Formula & Symmetry & Case & Method & Magnetization M [Bohr magnetons per atom] \\
\hline
Co2RuInC & Cmmm & - & r2SCAN & 0.35 \\
V2FeS4 & C2/m & - & TPSS & 0.28 \\
Sn6Fe4Y & - & (001)-cut slab, around 9 Å in thickness, indices relative to the ordered structure's axes, outermost Sn exchanged for Ge & AM05 & 0.56 \\
Cu2Ni3Co & P-3m1 & - & r2SCAN & 0.65 \\
Al3CrLa3Ge2 & P-62m & (10-10) facet, film 18.6 angstroms in thickness & PBEsol & 0.32 \\
matlockite-type cerium(III) oxychloride & - & (100) facet, film 4.0 angstroms in thickness & PBEsol & 0.33 \\
Ga5AlTi9 & Cm & - & N12 & 0.00 \\
Pt2SnVSe8 & C2/m & - & BEEF-vdW & 0.12 \\